Computed values

## zinc-blende SiC, Bi$_{\mathrm{Si}}$ center, q = +1, defect density 1×10²⁰ cm⁻³, without phonon-carrier scattering
PBEsol (partly with r2SCAN force constants) + T-matrix and Boltzmann transport results
remark: the same calculation in r2SCAN missed its lab check on dopants that give free carriers; from a small supercell, whose images affect the defect strongly
κ$_{lat}$ at room temperature with the defects modeled as pure mass disorder: 159 W/(m·K)